formula & space group & case & method & remark & lowest Γ-point phonon frequency excluding acoustic modes (imaginary reported as negative) [1/cm] \\
\hline
KVF2Cl2 & P4/mmm & - & MACE-MPA-0 (machine-learned potential) & - & 78.44 \\
AlMn$_{5}$Pb$_{2}$ & I4/mmm & - & HSE06 & doubtful: it relaxed to a cell whose proportions differ from the given one's by over 8% & -39.18 \\
Cu$_{2}$MnPt$_{2}$ & R-3m & - & PET-OMat-S (machine-learned potential) & not the ground state & 47.73 \\
BaO$_{6}$PbTe & P312 & - & MACE-MPA-0 (machine-learned potential) & - & 78.11 \\
FSmTe & P4/nmm & - & SevenNet-l3i5 (machine-learned potential) & - & 65.09 \\
GaRhTa & Pnma & - & SevenNet-l3i5 (machine-learned potential) & - & 52.20 \\
Ag$_{2}$Co$_{3}$Cu$_{2}$ & C2/m & - & EAM (force field) & - & 81.31 \\
AuBi$_{4}$Pd$_{3}$Sr$_{2}$ & P-4m2 & - & PBEsol & - & -33.03 \\
Al$_{2}$GaRh$_{6}$Zn$_{3}$ & Cmmm & - & PET-OMat-S (machine-learned potential) & - & 94.05 \\
Ni$_{4}$Pt$_{7}$ & P-1 & - & PET-OMat-S (machine-learned potential) & - & 64.32 \\
CoNb$_{4}$NiW$_{2}$ & R-3m & - & MACE-MPA-0 (machine-learned potential) & - & 95.13 \\
Rh4NiMn5 & P3m1 & - & PET-OMat-S (machine-learned potential) & - & 50.69 \\
Au2GeO3 & Imm2 & - & MACE-MPA-0 (machine-learned potential) & - & -108.7 \\
ordered LaNiSn$_{0.5}$Si$_{0.5}$As & P4mm & - & PBEsol & - & 39.96 \\
GeSiY & Cmcm & - & r²SCAN & - & 82.40 \\
Ir$_{7}$Sb & Fm-3m & - & PET-OMat-S (machine-learned potential) & - & 70.79 \\
cadmium bromide (CdBr$_{2}$) & - & isolated sheet, uniaxial strain of +1% in the sheet plane, transverse to the shortest primitive vector & r²SCAN & - & 74.67 \\
Fe$_{2}$Mg$_{3}$Y$_{4}$ & P2/m & - & MACE-MPA-0 (machine-learned potential) & - & 69.59 \\
In$_{2}$O$_{5}$Pb$_{2}$ & Immm & - & SevenNet-l3i5 (machine-learned potential) & - & -115.0 \\
In$_{2}$La$_{4}$O & I4/mmm & - & MACE-MPA-0 (machine-learned potential) & - & 39.83 \\
ordered Ga$_{0.5}$Al$_{0.5}$P$_{0.5}$As$_{0.5}$ & P3m1 & - & PBEsol & - & 75.97 \\
Pt5Al & P4/mmm & - & r²SCAN & - & 47.27 \\
B$_{4}$Fe$_{2}$Nb & Immm & - & SevenNet-0 (machine-learned potential) & - & 137.8 \\
Au$_{3}$La$_{4}$Li & Pmm2 & - & r²SCAN & - & 11.51 \\